Crystal, Symmetry, System, Method, Remark, Surface energy [J/m2]
L12 TiNi3, -, "(111) surface plane, 6.2 Å film", r2SCAN, -, 2.4
Mg3Cd, P6_3/mmc, "(0001) surface plane, 12.7 Å film", revPBE+D3(BJ), doubtful: it includes the strain energy of another functional's geometry, 0.9